inverse spinel MgIn2S4 (Imma, orthorhombic) was studied in r²SCAN+rVV10, where its density ρ equals 4.12 g cm⁻³, its signed distance to the hull of all other phases (positive above) equals -7 meV atom⁻¹ and its cohesive energy per atom equals 3.83 eV per atom. Experimentally, MgIn2S4 (spinel, Fd-3m) has a density of 4.132 g/cm³ (X-ray density).